Computed values

| compound | symmetry | theory | mean atomic volume [Å³/atom] |
|---|---|---|---|
| AlBiGa₄P₂Sb₂ | Cm | MS-B86bl | 26.0 |